Simulation summary

| compound | symmetry | case | method | remark | result |
|---|---|---|---|---|---|
| HfTa5N6 | P-6m2 | on the lattice of HfZr5N6 | DFT-LDA | - | calculated band gap 0.00 eV |
| Sb<sub>2</sub>Te<sub>2</sub>Se | Immm, No. 71 | - | MACE-MPA-0 (machine-learned potential) | - | formation energy -0.13 eV per atom |
| GeBiTe<sub>2</sub>Se | C2, No. 5 | +1% biaxial strain in the (001) plane | PET-OMat-S+D3(BJ) (machine-learned potential) | - | energy relative to the unstrained cell 1.272 meV/atom; mean in-plane stress, positive in tension 0.614 GPa |
| Ru-Ni-Ag-Al compound RuNiAgAl<sub>2</sub> | I4mm, No. 107 | +1.5% biaxial strain in the (001) plane | PET-OMat-S (machine-learned potential) | - | volume 14.1 Å³ per atom |
| tantalum disilicide | P4/nmm, No. 129 | on the lattice of TaGe2 | HSE06 hybrid DFT | - | density of states within about 0.2 eV of the Fermi level 0.336 states/eV per atom |
| Mg-Pt-Pd-Au compound MgPtPdAu | Pmmm, No. 47 | - | rMS-RPBEl | - | density of states within about 0.2 eV of the Fermi level 0.595 states/eV per atom; mean Fermi velocity 4.816 10⁵ m/s |
| BaLaAg2Zn2 | P-3m1 | - | r2SCAN meta-GGA | - | density 6.534 g/cm³; mean distance to the nearest neighbour 2.950 Å; lattice constant a 4.710 Å; lattice constant c 8.237 Å; mean distance from the Ag site to its 3 nearest neighbours 2.719 Å |
| Hg<sub>5</sub>MgS<sub>2</sub>Te<sub>4</sub> | P3m1, No. 156 | at 6 GPa | SevenNet-l3i5+D3(BJ) (machine-learned potential) | - | volume 28.2 Å³ per atom |
| ordered Cs<sub>0.5</sub>K<sub>0.5</sub>HI<sub>2</sub> | I422, No. 97 | - | HSE06 hybrid DFT | - | calculated band gap 4.66 eV |
| ordered Ba<sub>0.25</sub>Sr<sub>0.75</sub>O | Pm-3m, No. 221 | +2% biaxial strain in the (001) plane | optB88-vdW | - | energy relative to the unstrained cell 7.946 meV/atom; mean in-plane stress, positive in tension 3.291 GPa |
| ordered In<sub>0.25</sub>Al<sub>0.75</sub>P | I4/mmm, No. 139 | - | r2SCAN meta-GGA | - | density 3.830 g/cm³; mean distance to the nearest neighbour 2.532 Å; lattice constant a 5.176 Å; lattice constant c 10.35 Å; mean distance from the P site to its 6 nearest neighbours 2.589 Å |
| Ir-Pd-Cu-Ga compound IrPdCuGa | F-43m, No. 216 | at 10 GPa | r2SCAN meta-GGA | without LO-TO splitting | highest zone-center phonon frequency 233 cm⁻¹ |
| Cd3SSeTe | Cm, No. 8 | - | DFT-LDA | - | hole mass (harmonic mean over directions) 0.120 m_e; shear modulus (Hill average) 16.62 GPa; Young's modulus (Hill average) 45.27 GPa; Poisson's ratio (Hill average) 0.361; longitudinal speed of sound in a polycrystal 3.686 km/s |
| Cd<sub>2</sub>Cs<sub>2</sub>SSe<sub>2</sub> | C2/m, No. 12 | on the lattice of Rb2Cd2SSe2 | HSE06 hybrid DFT | - | calculated smallest direct gap 2.487 eV |
| zirconium cobalt nickel silicide (ZrCoNiSi<sub>2</sub>) | I-4m2, No. 119 | -1% uniaxial strain along [001] | HSE06 hybrid DFT | - | lowest optical phonon at the zone centre (negative if imaginary) 166.7 cm⁻¹ |
| ordered CdSnS<sub>0.5</sub>SeTe<sub>0.5</sub> | Pmm2, No. 25 | on the lattice of Sn2Pb2SSe2Te | r2SCAN meta-GGA | - | lowest optical phonon at the zone centre (negative if imaginary) -83.42 cm⁻¹ |